Pt3CoGeSi3 (space group Pm, no. 6) by r2SCAN => density of states within about 0.2 eV of the Fermi level 0.271 states/eV per atom
NbOS, sheet, biaxial strain ε∥ = +1.2% by r2SCAN => density of states within about 0.2 eV of the Fermi level 1.177 states/eV per atom, energy relative to the unstrained cell 5.122 meV/atom, mean in-plane stress, positive in tension 2.450 N/m
Ta (space group Im-3m) by PBEsol+SOC => density of states within about 0.2 eV of the Fermi level 1.409 states/eV per atom, mean Fermi velocity 5.740 10⁵ m/s
SrCo2As2 (space group I4/mmm, no. 139), sheared by +2.25% between the [001] and [110] axes by PBEsol => density of states within about 0.2 eV of the Fermi level 0.714 states/eV per atom, spin polarisation near the Fermi level 28.67 %, largest spin moment on one atom 0.432 μB, energy relative to the unstrained cell 1.268 meV/atom, shear stress 1.030 GPa
In2BAs3 (space group P3m1, no. 156) by TPSS => density of states within about 0.2 eV of the Fermi level 0.067 states/eV per atom
KLaNb2O6 (space group P4/mmm, no. 123) by r2SCAN => density of states within about 0.2 eV of the Fermi level 0.291 states/eV per atom
IrNiGe2 (space group P2_1/m, no. 11) by vdW-DF-cx => density of states within about 0.2 eV of the Fermi level 0.303 states/eV per atom
CoNi4Pd5 (space group P-6m2), on the lattice of CoNi4Cu5 by PBE => density of states within about 0.2 eV of the Fermi level 1.366 states/eV per atom, spin polarisation near the Fermi level -71.96 %, largest spin moment on one atom 1.792 μB
NiFeO3 (space group R32, no. 155) by PBEsol => density of states within about 0.2 eV of the Fermi level 0.691 states/eV per atom, largest spin moment on one atom 2.118 μB
BiSi3 (space group Im-3m, no. 229), +1% (001) biaxial strain by WC => density of states within about 0.2 eV of the Fermi level 0.551 states/eV per atom, energy relative to the unstrained cell 2.585 meV/atom, mean in-plane stress, positive in tension 2.026 GPa
MnFe2 (space group Fmmm, no. 69), sheared by +1.5% between the [001] and [100] axes by LAK => density of states within about 0.2 eV of the Fermi level 0.727 states/eV per atom, mean Fermi velocity 3.985 10⁵ m/s, spin polarisation near the Fermi level -55.42 %, largest spin moment on one atom 3.220 μB
ordered Sn0.625Si0.375 (space group P3m1, no. 156) by r2SCAN => density of states within about 0.2 eV of the Fermi level 0.137 states/eV per atom